Crystal  Space group  System  Functional  Computed smallest direct gap [eV]  observed
SrAl2TiO6  R32  on the lattice of SrAl2ZrO6  GGA-PBEsol  1.887  -
Hf<sub>4</sub>ZrSnS<sub>12</sub>  -  sheet  HSEsol  1.511  -
Ga<sub>2</sub>SeS  P-6m2  -  HSE06@PBE  1.877  -
cubic spinel CdIn<sub>2</sub>O<sub>4</sub>  -  -  PBE0  3.159  -
SnPbSSe  -  sheet  HSE06@PBE  1.166  -
AgBiF<sub>4</sub>  R-3m  on the lattice of NaBiF4  HSE06@PBE  4.212  -
InGaSSe  Pm  +1.5% uniaxial strain along [100]  PBE0@PBE  1.978  -
GaN  P6<sub>3</sub>/mmc  -  GW (G₀W₀@PBE)  2.608  GaN (hexagonal, P63mc): band gap 3.4 eV
cristobalite-type BPO<sub>4</sub>  -  -1% biaxial strain in the (001) plane  HSE06@PBE  9.497  -
Sn<sub>2</sub>SrCaHf<sub>4</sub>O<sub>12</sub>  I4/mmm  -  HSE06  4.440  -
CuPt-ordered In<sub>2</sub>PAs  R3m  -  MS2  0.436  -
BiSb3Se3Te3  -  sheet, +3% uniaxial strain in its plane, at right angles to a shortest lattice vector  LDA  0.936  -